Simulation summary

## monoclinic Li2RhO3 [C2/m]
constrained RPA (on r2SCAN's bands without spin) results
cRPA Hund's coupling J for the frontier d bands: 0.23 eV
energy cost of moving an electron between two ions divided by the hopping broadening of its orbitals: 1.28
U_cRPA/W for the frontier d states: 1.68
U_cRPA (frontier d bands): 2.7 eV

## Ti6AlC4 [Cmcm]
PBEsol+DMFT at 600 K with a fixed double counting, paramagnetic results
Eg (DMFT, paramagnetic): 0.0 eV
DMFT mass enhancement 1/Z: 1.15
Sommerfeld constant per formula unit calculated within DMFT: 14.3 mJ/(mol K²)
largest equal-time local moment ⟨m_z²⟩^(1/2) from dynamical mean-field theory (DMFT): 1.60 Bohr magnetons
largest long-lived local moment along one axis in paramagnetic DMFT: 0.17 Bohr magnetons

## trigonal AlSn3Sb3 [P-3m1]
r2SCAN+rVV10 results
mean atomic volume: 30.1 Å³ per atom

## ZnGa2TiO6 [Pna21]
DFT (r2SCAN) results
E_form: -2.35 eV per atom

## monoclinic HfSnMoTe6 [Pm]
r2SCAN+rVV10 results
E_form: -0.39 eV per atom

## orthorhombic Ti4BN2 (001) [Cmcm]
DFT (r2SCAN) results
WF: 3.90 eV

## cubic LiLuPtSn [F-43m]
r2SCAN+rVV10 results
mean atomic volume: 17.8 Å³ per atom

## orthorhombic LaHfCoSi [Pmm2]
DFT (r2SCAN) results
E_form: -0.57 eV per atom